First-principles data

Q: What does r2SCAN-D4//ωB97X-D3(BJ) give for the abstraction ReCl5(g) + SiH3(g) → ReCl4(g) + SiH3Cl(g) (remark: the same calculation in ωB97M-V missed its lab check on transition metals' reaction enthalpies; strong spin-orbit coupling is left out)?
A: The enthalpy of reaction at 298 K is -164.3 kJ/mol.

Task: estimate the optB88-vdW//rev-vdW-DF2 result for Ta(HI)N adsorbed on N-terminated ε-TaN(10-11) (remark: the same calculation in rev-vdW-DF2 missed its lab check).
Answer: formation energy referenced to solid Ta and gas-phase HI, NH3 and H2 -1.43 eV

Q: What does ωB97M-V//ωB97X-D3(BJ) give for gaseous Zr(NEt2)2 (name: bis(diethylamido)zirconium) (remark: a ground state's spin is unsure; spin-contaminated; not a one-electron transition, so may not be a spectrum's first strong band)?
A: The Zr 4d contribution to the hole orbital after ionisation without geometry relaxation is 52 %, the Zr 5s contribution to the hole orbital after ionisation without geometry relaxation is 44 % and the r_rms (ionized orbital, vertical ionization) is 1.9 Å.

Q: What does r2SCAN+rVV10 + SOC give for substitutional defect Hf_Mo in an unsupported 2H-MoS2 sheet one monolayer thick (remark: such values missed their lab check)?
A: The (+/0) charge transition level above the VBM is -0.21 eV, the donor ionization energy (+/0) is 1.94 eV, the vacuum-aligned ε(+1/0) is -6.34 eV, the acceptor ionization energy (0/−) is 0.67 eV, the (0/−) charge transition level below the CBM is 1.06 eV and the vacuum-aligned ε(0/-1) is -5.46 eV.

Task: estimate the r2SCAN+rVV10//rev-vdW-DF2 result for an adlayer of NbCp on Si-terminated NbSi2(10-12) (1.53 nm² cell) (remark: not checked against measurements; the surface itself rearranges; may be too high, as it was run without spin).
Answer: average formation energy per adsorbate at a coverage of 2.0 nm⁻², relative to bulk Nb and gas-phase CH4 and H2 3.92 eV, average formation energy per adsorbate at a coverage of 2.6 nm⁻², relative to bulk Nb and gas-phase CH4 and H2 4.04 eV and average formation energy per adsorbate at a coverage of 4.6 nm⁻², relative to bulk Nb and gas-phase CH4 and H2 5.17 eV

Task: estimate the r2SCAN ΔSCF on r2SCAN+rVV10 geometries result for an O atom (in C3H9HfO3; bonded to C and Hf) of the adsorbed product of the step O-H* + Hf(OMe)4 → O-Hf(OMe)3* + MeOH on (-111)-oriented monoclinic HfO2 after surface hydroxylation (2.3 × 10¹⁴ terminal and 2.3 × 10¹⁴ bridging OH groups/cm²) (surface coverage 0.76 nm⁻²) (remark: its lab check passed, but had no case like this; the product may have lower forms).
Answer: O 1s BE (vs. E_vac of the adsorbate-free surface, one-point calibration to experiment) 536.80 eV, O 1s BE shift from the substrate signal 1.59 eV, O 1s XPS shift due to initial-state effects, measured from the substrate's own peak 0.53 eV and final-state relaxation term in BE(O 1s) − BE(substrate O 1s) 1.06 eV

Q: What does scalar-relativistic LDA give for the Ti–Nb pair (neutral atoms, isolated) (spin treatment: unrestricted, state: lowest found) (remark: unlike r2SCAN's)?
A: The N_α − N_β at R = 0.25 Å is 1 and the N_α − N_β at R = 1.6 Å is 3.

Task: estimate the dielectric-dependent range-separated hybrid r2SCAN result for free-standing monolayer phosphorene with an Ni adatom (remark: such values missed their lab check).
Answer: (+/0) charge transition level above the VBM 0.22 eV, donor ionization energy (+/0) 1.93 eV and vacuum-aligned ε(+1/0) -5.54 eV

Q: What does transition-state theory on HSE06-D3(BJ)//r2SCAN+rVV10 with a CCSD(T) cluster correction give for the etch step (*O)SiCl3 + HCl(g) + H2O(g) → *OH + H2O(g) + SiCl4(g) (HCl breaking the last Si-O back bond, with H2O as the proton's relay; once the site has reacted with 2 HCl) on amorphous SiO2 with a surface OH concentration of 4.1 × 10¹⁴ cm⁻² (attack on the 1.61 Å bond of the Si with pre-reaction bonds to O (1.61 Å) and Cl (2.01, 2.03, 2.04 Å), in a cell of 1.45 nm²) (remark: r2SCAN+rVV10 missed its lab check on barriers; a proton is already shared or passed in the adsorbed state; one patch of a glass that a learned potential made; one site of one small amorphous model; the products lie above the transition state; the surface is metastable, as it has a lower form)?
A: The log10 of the forward rate constant (s⁻¹) at 25 °C, starting from the adsorbed reactant is -10.9, the log10 of the forward rate constant (s⁻¹) at 250 °C, starting from the adsorbed reactant is -1.1 and the log10 of the forward rate constant (s⁻¹) at 600 °C, starting from the adsorbed reactant is 4.2.

Task: estimate the ωB97M-V//ωB97X-D3(BJ) result for the gas-phase dissociative electron attachment e⁻ + AlCl(OSiH3) → AlCl⁻ + SiH3O (remark: not checked against measurements).
Answer: 0 K thermochemical threshold energy 3.46 eV

Task: estimate the r2SCAN ΔSCF on r2SCAN+rVV10 geometries result for an O atom (in ClMoO2; bonded to Mo; one of 2 alike) of the adsorbed product of the step Si-H* + MoO2Cl2 → Si-MoO2Cl* + HCl on Si(100)-(2×1), with one H on each dimer atom (coverage 0.85 per nm²) (remark: not checked against measurements; the product may have lower forms).
Answer: O 1s initial-state shift vs. Mo-bound O in MoO2Cl2(g) -0.81 eV

Q: What does r2SCAN give for a substitutional Ir impurity at the Al site (IrAl) in khatyrkite (copper dialuminide) (remark: not checked against measurements)?
A: The relaxation volume ΔV_rel is -5.1 Å³, the strain derivative of the formation energy under tensile biaxial strain in the (001) plane is -47 meV/% and the ∂E_form/∂ε for [100] uniaxial loading with free lateral relaxation, tensile strain positive is -15 meV/%.

Task: estimate the HSE06 on r2SCAN+rVV10 geometries result for the Ta_Li defect at the (11-20) 180° domain wall in R3c LiTaO3 (wall of Y type, charge +4, defect at (0.25, 0.25, 0.25) in the non-polar parent phase's rhombohedral cell, coverage of one defect per 81 Å² of wall) (remark: not checked against measurements).
Answer: domain-wall propagation barrier in the absence of the defect, at equal wall area 0.099 eV

Q: What does r2SCAN+rVV10//rev-vdW-DF2 give for cyclo[CCCH2CH2CCCH2CH2](ads) on Ir(211) (remark: the same calculation in rev-vdW-DF2 missed its lab check)?
A: The formation energy w.r.t. CH4(g) + H2(g) is 7.05 eV.

Q: What does r2SCAN+rVV10 give for SnCl4 on H-covered Ru(0001) (θ_H = 1 ML, fcc hollows) (molecular adsorbate, areal density 0.99 nm⁻²)?
A: The Bader net charge on the adsorbed molecule or its fragments is -0.02 e and the ΔWF on adsorption is -0.05 eV.

Q: What does optB88-vdW//r2SCAN+rVV10 give for the reaction Ru(dmbd)(CO)3 → Ru(dmbd)(CO)2* + CO* (Ru(dmbd)(CO)3 = tricarbonyl(2,3-dimethylbutadiene)ruthenium) at a full inhibitor layer of butanal (bound by butanal → C4H7O* + ½ H2; 5.6 per nm²), less one molecule per cell, on pristine (100) surface of TiN (1.78 nm² surface unit cell) (remark: not checked against measurements; a higher saddle may lie on the way; a spectator ligand has slipped on or left its metal; from a constrained structure, not a true saddle; its electronic state is in doubt)?
A: The barrier height measured from the adsorbed state is 2.20 eV.

Task: estimate the rev-vdW-DF2 result for one C atom filling a single Mo vacancy 0.6 Å beneath the Si-terminated (110) facet of Mo3Si (C displaced from the lattice site after relaxation).
Answer: vertical position of C above the clean surface's outermost atoms -0.96 Å, C offset from the lattice site 1.17 Å, distance from the carbon atom to its nearest silicon neighbor 1.90 Å, distance from the carbon atom to its nearest molybdenum neighbor 2.09 Å, AIM atomic charge q_C -1.46 e and largest host-lattice atomic displacement u_max 0.30 Å

Task: estimate the r2SCAN+rVV10 result for the etch step (*N)2(*NH)Si(OCH3) + HF(g) + H2O(g) → (*N)2SiF(OCH3)···*NH2 + H2O(g) (HF adding across the Si-N back bond (to *NH), with H2O as the proton's relay) on β-Si3N4(0001) with 6.0 NH2 and 6.0 NH per nm² (1.50 nm² cell).
Answer: length of the newly formed Si–F bond in the product 1.74 Å and length of the newly formed N–H bond in the product 1.04 Å

Task: estimate the collision-limit rate theory on PW6B95-D3(BJ)//ωB97X-D3(BJ) result for the gas-phase ligand exchange Al(CH3CH(CH3)O)(CH3)2 + SiH3N(CH3)2 → Al(N(CH3)2)(CH3)2 + SiH3OCH(CH3)2 (remark: not checked against measurements; no saddle was found, and the real rate may be far lower).
Answer: log10 rate constant (upper bound, cm3 molecule-1 s-1, 100 °C, high-P limit) -11.1, log10 rate constant (upper bound, cm3 molecule-1 s-1, 200 °C, high-P limit) -10.8, log10 rate constant (upper bound, cm3 molecule-1 s-1, 300 °C, high-P limit) -10.7 and log10 rate constant (upper bound, cm3 molecule-1 s-1, 400 °C, high-P limit) -10.5

Task: estimate the ωB97M-V/C-PCM//B3LYP-D4 result for the aqueous cleavage of the Ge-H bond of GeH(GeH3)2-H (a cluster model of germanium) by OH⁻ with N(CH3)4⁺ (adduct-free direct pathway, 1 M etchant as a preformed complex, 3 added explicit waters) (remark: this method missed its lab check; no saddle was found, so a constrained structure stands in for it).
Answer: TS1 Gibbs energy minus the sum of the isolated reactant Gibbs energies (Ge-O formation, Ge-H scission, T = 25 °C) 125.0 kJ/mol

Q: What does rev-vdW-DF2//r2SCAN+rVV10 give for the etch step *TiF2 + HF(g) → *TiF2-F + H (on 1 F) (HF splitting its H-F bond) on fluorinated anatase TiO2(101), with 5.2 terminal F and 5.2 bridging F per nm² (1.16 nm² supercell) (remark: not checked against measurements)?
A: The barrier height ΔE‡ above the adsorbed pre-reaction complex is 0.74 eV and the saddle-point energy relative to the separated-reactant asymptote is 0.54 eV.

Task: estimate the DD-RSH-CAM result for interstitial Ar in 2H-WSe2 (P63/mmc) (remark: a lower state may be missing; this method missed its lab check).
Answer: single stable charge state of the dopant 0.00 e

Q: What does LDA give for an antiparallel bilayer of SnS2 in AbC AcB stacking (under a vertical pressure of 1 GPa, sites lettered from the bottom, anions in capitals) (remark: not checked against measurements)?
A: The E_v vs. top-surface vacuum level is -6.760 eV and the E_CBM w.r.t. the vacuum above the top surface is -5.493 eV.

Q: What does harmonic transition-state theory on optB88-vdW//rev-vdW-DF2 give for the F-transfer step from adsorbed CF2C(O)CHC(CF2)O to the Cu(111) surface, CF2C(O)CHC(CF2)O* → CF2C(O)CHC(CF)O* + F* (remark: the same calculation in rev-vdW-DF2 missed its lab check on barriers)?
A: The decadic logarithm of the forward rate coefficient in s⁻¹ at 200 °C is 3.9, the decadic logarithm of the forward rate coefficient in s⁻¹ at 300 °C is 5.6, the decadic logarithm of the forward rate coefficient in s⁻¹ at 400 °C is 6.8 and the log10 of the reverse reaction rate per site in s⁻¹ at unit coverages and 300 °C is 7.4.